| compound | space group | method | Debye characteristic temperature from elastic data [K] |
|---|---|---|---|
| rhombohedral Ga1 O12 Sc6 Y1 | R-3 | SevenNet-l3i5+D3(BJ) (machine-learned potential) | 586.3 |